DFT results

When the (110) surface of VNi2Zn (P4/mmm) (5.4 Å film) is calculated with GGA-PBEsol, the vacuum work function is 4.60 eV.

We ran HSE on the neutral molybdenum vacancy (site 3 of 3) in Mo3Te8Ti (Pmm2, #25) (24-atom cell) and found that its DOS within ~0.4 eV of EF is 0.316 states/eV per atom.

When the neutral copper vacancy in CuK2P (Cmcm, #63) (32-atom cell) is calculated with EV93, the cell spin magnetic moment is 1.001 μB and the maximum site-projected spin moment is 0.140 μB.

We ran r²SCAN on Al6Ni5Pt (Pmmm, #47) and found that its lattice constant a is 2.922 Å, its cell length b is 5.776 Å and its c is 8.677 Å.

We ran r²SCAN on MgO6Sc2Sn (10-10) (P-3m1, #164) (8.7 Å film) and found that its electron affinity is 3.69 eV.

We ran r²SCAN on HfOP3Zr3 (Immm, #71) and found that its DOS within ~0.4 eV of EF is 0.503 states/eV per atom.

When CGe6Si5Sn2 (P1, #1) is calculated with r²SCAN, the lattice constant a is 5.548 Å, the cell length b is 6.727 Å and the c is 8.770 Å.

When hafnium-site niobium in Hf2InN (P63/mmc, #194) (1 in 16) is calculated with PET-OMAD-S (machine-learned potential), the substitution energy is 0.85 eV.

When CMo2Si (11-20) (P-6m2, #187) (5.9 Å film) is calculated with HSE, the vacuum work function is 3.93 eV.

When S2Sc5 (C2/c, #15) is calculated with r²SCAN, the DOS within ~0.4 eV of EF is 0.907 states/eV per atom.

When manganese-site vanadium in Mn2Pd9Y (P4/mmm, #123) (1 in 4) is calculated with r²SCAN (remark: not the ground state), the DOS within ~0.4 eV of EF is 0.770 states/eV per atom, the near-EF spin polarization is 2.74 %, the cell spin magnetic moment is 15.7 μB and the maximum site-projected spin moment is 4.318 μB.

We ran HSEsol on O6Ti2W (10-10) (P-31m, #162) (12.9 Å film) and found that its calculated bandgap is 0.00 eV.

We ran PBEsol+DMFT on a neutral La vacancy in LaCr2Si2C (P4/mmm) (24-atom cell) and found that its maximum PM-phase persistent d-shell moment is 0.747 μB and its instantaneous d-shell moment (maximum over sites) is 2.052 μB.

We ran GGA-PBEsol on the (110) surface of TiTaW2 (F-43m) (6.7 Å film) and found that its surface energy per unit area is 2.86 J/m^2.

When aluminum-site indium (site 3 of 6) in ordered AlAs0.75Sb0.25 (Cm, #8) (1 in 24) is calculated with HSE (remark: doubtful: it includes the strain energy of another functional's geometry), the substitution energy is 0.35 eV.

When AuPd14Sc (P4/mmm, #123) is calculated with GGA-PBEsol, the DOS within ~0.4 eV of EF is 1.334 states/eV per atom.

We ran PET-MAD-S 1.6+D3(BJ) (machine-learned potential) on MgS4Ta2 (Pnnm, #58) and found that its incompressibility is 92 GPa.

When Ag2Mg2Sn2Sr (10-10) (R-3m, #166) (6.8 Å film) is calculated with r²SCAN+D3(BJ), the vacuum work function is 3.86 eV.

We ran DSH on a neutral silicon self-interstitial in GeSi13 (R3, #146) (28-atom cell) and found that its calculated highest occupied to lowest unoccupied eigenvalue gap is 0.052 eV.

When neutral antisite phosphorus on the antimony sublattice in Ba2PSb2Sc2 (I4/mmm, #139) (35-atom cell, from the pure elements) is calculated with HSE (remark: doubtful: it includes the strain energy of another functional's geometry), the formation enthalpy is 0.41 eV.

We ran GGA-PBEsol on Bi2InO4F (C2/m) and found that its harmonic average of the effective mass of holes over crystal directions is 1.277 m_0, its VRH shear modulus G is 27.40 GPa, its Young's modulus (Voigt–Reuss–Hill average) is 75.53 GPa, its Voigt-Reuss-Hill Poisson ratio ν_VRH is 0.378 and its longitudinal sound speed in the polycrystalline material is 3.902 km s⁻¹.

We ran rev-vdW-DF2 on a neutral Ta interstitial in TaPt2SSe5 (P3m1) (36-atom cell, from the pure elements) (remark: doubtful: it includes the strain energy of another functional's geometry) and found that its formation enthalpy is 0.67 eV.

We ran MACE-MPA-0 (machine-learned potential) on ordered Cr2In0.5Al0.5C (P-6m2, #187) and found that its VRH shear modulus G is 88.84 GPa, its Young's modulus (Voigt–Reuss–Hill average) is 224.4 GPa, its C11 is 273.8 GPa, its C12 is 95.71 GPa, its C13 is 96.50 GPa and its C33 is 296.4 GPa.

We ran AM05+U on oxygen-site fluorine (2-fold site) in Ba5O14V5 (P-3m1, #164) (1 in 14) and found that its DOS within ~0.4 eV of EF is 0.204 states/eV per atom, its near-EF spin polarization is 99.93 %, its cell spin magnetic moment is 8.003 μB and its maximum site-projected spin moment is 2.222 μB.

We ran GGA-PBEsol on CrKSeTe (11-20) (R3m, #160) (7.9 Å film) and found that its magnetization M is 0.75 μ_B/atom.

We ran DD-PBE0 on Rb2Se2Te (Cc, #9) and found that its calculated largest gap near EF is 1.587 eV and its calculated highest occupied to lowest unoccupied eigenvalue gap is 1.587 eV.

When GeOs (P213, #198) is calculated with HSE, the calculated bandgap is 0.96 eV.

We ran HSE on ordered In0.25Al0.75As0.75Sb0.25 (11-20) (P3m1, #156) (10.4 Å film) and found that its calculated bandgap is 1.68 eV.

We ran HSE on the (100) surface of YCuO3 (Pnma) (6.2 Å film) and found that its average nearest-neighbor distance ⟨dNN⟩ is 1.891 Å, its z_max − z_min of the slab's atomic positions is 4.834 Å and its shortest interatomic distance d_min is 1.798 Å.

We ran HSE on FePd3Ti4 (110) (P4/mmm, #123) (8.0 Å film) and found that its DOS within ~0.2 eV of EF is 0.619 states/eV per atom.

When ordered In0.2Ga0.8P0.2Sb0.8 (11-20) (R3m, #160) (4.3 Å film) is calculated with GGA-PBEsol, the surface energy per unit area is 0.41 J/m^2.

We ran r²SCAN on P8Sc3Y5 (R-3m, #166) and found that its mass density is 4.008 g cm⁻³, its average nearest-neighbor distance ⟨dNN⟩ is 2.751 Å, its lattice constant a is 7.858 Å, its c is 19.23 Å and its mean separation ⟨d⟩ between phosphorus and its 6 closest neighbors is 2.778 Å.